Calculated properties

K2PdSi5S12 (space group P4/n) by r²SCAN → net magnetic moment μ 0.00 Bohr magnetons per atom